Calculated properties

Calculations on PdAu2Bi4 in R-3m with r2SCAN+rVV10 yield a DOS at the Fermi level (SOC included) of 0.48 per eV per atom. Calculations on orthorhombic Ce3RuSn6 in Cmcm with r2SCAN yield a DOS at the Fermi level (SOC included) of 0.63 per eV per atom. Calculations on orthorhombic Fe3Pd3Pt2 in Pmmm with r2SCAN yield a DOS at the Fermi level (SOC included) of 0.56 per eV per atom. Calculations on hexagonal Hf5In in P-62m with r2SCAN yield a DOS at the Fermi level (SOC included) of 0.60 per eV per atom. With r2SCAN+rVV10, we obtain for orthorhombic PuHgInSb in Pmmm a DOS at the Fermi level (SOC included) of 0.67 per eV per atom. Calculations on orthorhombic ScMgSn3 in Pbcm with r2SCAN yield a DOS at the Fermi level (SOC included) of 0.44 per eV per atom. Calculations on orthorhombic LaIrSn2 in Cmcm with r2SCAN yield a DOS at the Fermi level (SOC included) of 0.45 per eV per atom. With r2SCAN+rVV10, we obtain for orthorhombic SrPtBi2 in Cmcm a DOS at the Fermi level (SOC included) of 0.34 per eV per atom. With r2SCAN+rVV10, we obtain for Rb2PaPuSe4 in P2/m a DOS at the Fermi level (SOC included) of 0.64 per eV per atom. Calculations on hexagonal BaAu4Zn6 in P-6m2 with r2SCAN yield a DOS at the Fermi level (SOC included) of 0.43 per eV per atom. Calculations on Bi2MnF11 in C2/c with r2SCAN+U yield a DOS at the Fermi level (SOC included) of 0.12 per eV per atom. With r2SCAN, we obtain for tetragonal SrIrPdSn2 in P4/nmm a DOS at the Fermi level (SOC included) of 0.51 per eV per atom.